crystal; case; theory; remark; result
the reaction CH2C(O)CHCHCHCHCH* → CH2C(O)CHCHCH* + C2H2* on Mo(110); -; optB88-vdW//rev-vdW-DF2; not checked against measurements; ΔE_rxn (species adsorbed separately) -0.88 eV
the reaction cyclo[C(C(C)(CH3))CCC(CH)CHCH]* → cyclo[C(C(C)(CH3))CCC(C)CHCH]* + H* on Ru(0001); -; optB88-vdW//rev-vdW-DF2; not checked against measurements; ΔE_rxn (species adsorbed separately) -0.01 eV
OH-terminated SiO2(101) (α-cristobalite, single silanols, 4.9 OH nm⁻²); etch step (*O)3Si(CF3) + HF(g) + H2O(g) → (*O)2SiF(CF3) + *OH + H2O(g) (HF breaking the Si-O back bond, with H2O as the proton's relay), cell area 1.63 nm²; rev-vdW-DF2//r2SCAN+rVV10; "not checked against measurements; the product is barely a minimum"; reaction energy before product desorption (relative to isolated reactants) 0.35 eV